First-principles data

AgHO₆V₂ (space group C2/c) by r2SCAN meta-GGA -> average volume per atom 14.3 A^3/atom
BaCu₃F₁₂Li₄ (space group Im3̄) by r2SCAN meta-GGA -> valence band effective density of states N_v at 300 K 2e+21 per cm³, spacing between the uppermost valence band and the next one of like spin 0.00 eV, energy distance to the opposite-spin VBM 0.26 eV